DFT results

Task: estimate the r2SCAN+rVV10 result for a free-standing (001) film of 6 cation layers cut from monoclinic (P21/c) ZrO2 (bare) (remark: not checked against measurements).
Answer: mean nearest-neighbor cation–anion distance in cation layer 1 from the surface (two-face average) 2.067 Å, mean nearest-neighbor cation–anion distance in cation layer 2 from the surface (two-face average) 2.129 Å and mean nearest-neighbor cation–anion distance in cation layer 3 from the surface (two-face average) 2.137 Å

Q: What does r2SCAN+rVV10 give for an unsupported (100) nanosheet comprising 8 cationic layers of t-HfO$_{2}$ (P42/nmc) (indexed on a 3.6 × 3.6 × 5.2 Å cell, with 4 H2O taken up on each face per 37 Å² cell) (remark: not checked against measurements; it may have no barrier to the lower form; some molecules are loosely bound and turn easily; sensitive to the arrangement of H; only metastable)?
A: The average bond distance in metal layer 1 counting from the face with the higher vacuum energy is 2.131 Å, the average bond distance in metal layer 2 counting from the face with the higher vacuum energy is 2.154 Å, the average bond distance in metal layer 3 counting from the face with the higher vacuum energy is 2.159 Å, the average bond distance in metal layer 4 counting from the face with the higher vacuum energy is 2.143 Å, the average bond distance in metal layer 5 counting from the face with the higher vacuum energy is 2.149 Å and the average bond distance in metal layer 6 counting from the face with the higher vacuum energy is 2.138 Å.